Computed values

initially bare tetragonal SrTiO3(001), SrO-ended, after replacing 0.8 O per nm² by S, reaction O(surface) + H2S(g) → S(surface) + H2O(g), 1.21 nm² cell by rev-vdW-DF2//r²SCAN+rVV10 (remark: not checked against measurements) → mean reaction energy between zero coverage and this coverage -1.22 eV
the reactant complex of the gas-phase silylation RhCl3 + SiH2Cl2 → Rh(SiHCl2)Cl2 + HCl, singlet by ωB97X-D3(BJ) (remark: a ground state's spin is unsure) → S − ΣS(free reactants) at 298 K, 1 bar -170.9 J/(mol K)
Ti on Si's site with added H near the interface of nitrided SiO2 on the polar faces of 4H-SiC, 3.1 Å inside 4H-SiC at interface 1 with nitrided SiO2 (Si face, (0001)) by HSE06 (remark: one site in one model; its depth differs with its charge; this method missed its lab check) → isotropic Ti-47 hyperfine coupling constant of the atom with the largest spin density, charge state -2 22.7 MHz
amorphous ternary oxide containing indium and gallium in a mole ratio of 1 to 5, Ga atom (bonded to 4 O at 1.81 to 1.86 Å) (the lower in coupling of 2 such), undefected host, quenched structure no. 8 by LAK on r²SCAN geometries (remark: such values missed their lab check; a learned potential made the glass) → ⁷¹Ga quadrupole coupling C_Q (eQV_zz/h) 16.4 MHz
ordered Hf0.5Zr0.5O2 in Pc, C on the O site (C_O), on the O sublattice with 1 Hf and 2 Zr neighbours, average bond length 2.11 Å, total magnetization 1 μB for q = +1 and 0 μB for q = 0, in a metastable structure at q = +1 by r²SCAN (remark: one charge is never the lowest (negative U); such values missed their lab check) → energy released on relaxing charge state +1 from the equilibrium geometry of charge state 0 to its own 1.06 eV, electron–phonon coupling strength (Huang–Rhys factor) in charge state +1, from the geometry of charge state 0 27, 1D effective phonon energy ħΩ, charge +1, +1/0 CCD 33 meV, energy released on relaxing charge state 0 from the equilibrium geometry of charge state +1 to its own 0.99 eV, electron–phonon coupling strength (Huang–Rhys factor) in charge state 0, from the geometry of charge state +1 26, 1D effective phonon energy ħΩ, charge 0, +1/0 CCD 31 meV
amorphous multicomponent oxide with In, Ga and Zn cations in a mole ratio of 2:1:2, O atom (of a hydroxyl; neighbours Ga at 1.96 Å (which has 5 O), In at 2.26 Å (6 O), In at 2.26 Å (6 O); H at 1.004 Å; 1.0 Å from the defect) at interstitial H (charge +1; as a hydroxyl; nearest metals Ga at 2.5 Å, Ga at 2.5 Å, Zn at 2.6 Å, In at 2.7 Å and In at 2.7 Å), broadened by 1 eV, energy scale aligned to the experimental peak of ZnO by r²SCAN with a full core hole (remark: not checked against measurements; a learned potential made the glass; includes a lasting rearrangement of the glass) → O K-edge absorption intensity at the top of peak 1 of 2 (as a cross section) 0.85 Mb, O K-edge absorption cross section at the 2nd of 2 peaks 1.59 Mb
TiCl4 on Al-terminated Al3Ti(110) with 10.0 Cl atoms per nm² preadsorbed, periodic surface cell of 1.4 square nanometres by rev-vdW-DF2 (remark: this method missed its lab check on clean surfaces; the surface itself rearranges; an adsorbed state may be short-lived; the layer has a lower arrangement that the search missed; may include a further rebuilding of the surface; it binds differently on the clean surface) → change in adsorption energy relative to the clean surface (positive = weaker binding) 1.95 eV
amorphous ternary oxide containing indium and zinc in a mole ratio of 5 to 1, O atom (bonded to 4 In; 2.95 Å from the defect) at an O vacancy holding one H (charge +1; as H on metal; the missing O was bonded to 3 In; nearest metals In at 2.0 Å, In at 2.3 Å, In at 2.3 Å, Zn at 3.0 Å and In at 3.4 Å) by r²SCAN (remark: such values missed their lab check; a learned potential made the glass) → electric quadrupole coupling constant C_Q of the O-17 nucleus -2.35 MHz, asymmetry η_Q of the quadrupole coupling tensor 0.84
initially bare Rh(111), after adsorbing 16.1 N per nm², 0.75 nm² cell by r²SCAN+rVV10 (remark: a rebuilt layer, which a real surface needn't reach; r2SCAN+rVV10's magnetism here may be an artefact) → mean net atomic charge (Bader) before modification, surface Rh that gains 1 added N neighbours 0.03 e, mean QTAIM (Bader) atomic charge of surface Rh in the modified surface, 1 added N attached 0.20 e, mean Rh–Rh back-bond length before modification, for back bonds that stay intact, surface Rh bonded to 1 of the added N 2.672 Å, mean d(Rh–Rh) of intact back bonds, post-modification, surface Rh with 1 added N 2.726 Å
A-type lanthanum sesquioxide, Co on the La site (Co_La), μ_tot(q = -2) = 2 μB, μ_tot(q = -3) = 1 μB by r²SCAN (remark: it has rearranged away from the named sites) → mass-weighted lattice relaxation ΔQ between the -2 and -3 charge states 3.10 amu^½ Å, largest single-atom relaxation between charge states -2 and -3 0.27 Å
Mg-Mo co-doped wurtzite GaN with 12.5% Mg and 4.17% Mo on the cation sites, 0 GPa, one Ga40Mg6Mo2N48 quasirandom supercell, spatially uniform +P to −P switching through P6_3/mmc by LDA (remark: not checked against measurements) → polarization reversal barrier 321.9 meV per formula unit, ΔE between final and initial polarization states, E_final − E_initial, with dopants kept on their original sites 6.1 meV per formula unit, P_s = ΔP/2 along the c axis 132.2 μC/cm2
gaseous Pd(MeCp)(allyl)⁺, doublet, cation of: (allyl)(methylcyclopentadienyl)palladium by ωB97X-D3(BJ) → zero point energy (ZPE) 4.995 eV
zinc blende Al0.75Sc0.25N with Zn on 2.08% of the cation sites and Zr on 2.08% of the cation sites, stress-free, one quasi-random Al34Sc12ZrZnN48 cell by r²SCAN+rVV10 → effective coordination number of aluminum 4.0, mean bond length around Al 1.907 Å, effective coordination number of scandium 4.0, mean bond length around Sc 2.067 Å, effective coordination number of zinc 4.0, mean bond length around Zn 2.036 Å
alpha-quartz silicon(IV) oxide in P3221, S-Al pair (S_O–Al_Si), charge +2, C1 symmetry, atom: the defect's Al, with 4 O and 1 Si as neighbours by RPBE at r²SCAN's lattice → Einstein frequency along the stiffest axis (all other atoms fixed) 629 cm⁻¹
gas-phase formation of PtClF5 and BCl2F from PtF6 and BCl3 via ligand exchange by ωB97M-V//ωB97X-D3(BJ) (remark: not checked against measurements; strong spin-orbit coupling is left out) → ΔH_rxn at 298 K -140.5 kJ/mol, reaction Gibbs energy Δ_rG at 100 °C and 1 bar -150.2 kJ/mol, reaction Gibbs energy Δ_rG at 200 °C and 1 bar -152.8 kJ/mol, reaction Gibbs energy Δ_rG at 300 °C and 1 bar -155.3 kJ/mol, reaction Gibbs energy Δ_rG at 400 °C and 1 bar -157.9 kJ/mol
adsorbed CH3NCH2 → adsorbed CH3NCH + adsorbed H on θ-CuAl2(101) with Al/Cu termination by r²SCAN+rVV10//rev-vdW-DF2 (remark: not checked against measurements) → energy of reaction with all species adsorbed separately 0.16 eV
SiHI2 adsorbed on Si-terminated CoSi2(111) precovered with 9.0 Cl per nm², 1.12 nm² cell by RPBE//rev-vdW-DF2 (remark: the same calculation in rev-vdW-DF2 missed its lab check on clean surfaces; may include a further rebuilding of the surface) → E_form (ref. HI(g), SiH4(g), H2(g)) 1.91 eV
amorphous ternary oxide containing indium and gallium in a mole ratio of 2 to 1, O atom (bonded to 3 In; 2.61 Å from the defect) at an O vacancy with one H 4.1 Å away (charge -1; as H on metal; the missing O was bonded to 1 In and 2 Ga; the metals nearest to the vacant site are In at 1.6 Å, In at 1.6 Å, In at 2.9 Å, In at 3.2 Å and Ga at 3.5 Å) by r²SCAN (remark: not checked against measurements; a learned potential made the glass; metals trap two of the electrons, and in HSE06 such forms are almost never as stable as charge +1; without the cell's charged background, about 0.2 eV higher per unit of positive charge; with the core hole its sign may differ) → initial-state O 1s core-level shift (CLS) from the mean O binding energy in the defect-free film 0.17 eV, ΔE_B(O 1s, initial state) with respect to the same site in the defect-free cell 0.24 eV
Ce-substituted HfO2 (monoclinic, P21/c) with a Ce cation fraction of 12.5%, Hf28Ce4O64 SQS supercell, one configuration, matched to the polar phase's (001) plane at -2% biaxial strain, own lowest-energy orientation by HSE06 on r²SCAN+rVV10 geometries (remark: not checked against measurements; the monoclinic phase is strongly distorted) → ΔE vs. polar Pca21 film -34.0 meV per formula unit
wurtzite ZnO doped with Hf (2.08% of cation sites), charge-compensated by cation vacancies (2.08% of cation sites), stress-free, one Zn46HfO48 SQS, most favourable unconstrained ferroelectric reversal path identified in a cell of 48 f.u. by r²SCAN (remark: not checked against measurements) → polarization reversal barrier 52.0 meV per formula unit
•N≡Si2Ga dangling bond with an added F, near the interface of Si3N4 on polar-face Al0.25Ga0.75N, interface 1, a-Si3N4 on the metal face of Al0.25Ga0.75N(0001), 1.1 Å into the Si3N4 by HSE06 (remark: one site in one model; the site was built around H, so may be tight; a lower structure may be missing; a nearby site is lower; a lower state of another sort isn't counted; not checked against measurements) → binding energy E_b referenced to an isolated F atom, positive for a bound state, with the defect charge unchanged at 0 0.68 eV
rutile GeO2 in P42/mnm, Zn on Ge's site, charge 0, spin 1, about Cs symmetry, nucleus: O with 2 Ge at 1.81 to 1.83 Å and 1 Zn at 1.95 Å, 4.04 Å from the atom with the most spin by DD-PBE0 on HSE06 geometries → ¹⁷O isotropic hyperfine coupling constant -4.62 MHz, anisotropic part b of the ¹⁷O hyperfine interaction (A∥ = a_iso + 2b) -5.80 MHz, ¹⁷O quadrupole coupling constant 7.47 MHz, net unpaired spin inside the atomic Voronoi polyhedron 0.064 electrons
monoclinic HfO2 in P21/c, Lu on Hf's site next to Zr on Hf's site, charge +1, spin 1, about C1 symmetry, nucleus: Hf with 7 O at 2.04 to 2.20 Å, 2.11 Å from the atom with the most spin by DD-PBE0 on HSE06 geometries (remark: the isotropic part lacks core polarization) → A_iso(¹⁷⁷Hf) -9.66 MHz, ¹⁷⁷Hf dipolar HFC A_dip (A∥ = A_iso + 2A_dip) -0.35 MHz
an extra Na atom in amorphous Ru80P20, relaxed from the largest voids, mean over sites by r²SCAN (remark: not checked against measurements; a learned potential made the glass) → insertion energy relative to bulk Na 1.91 eV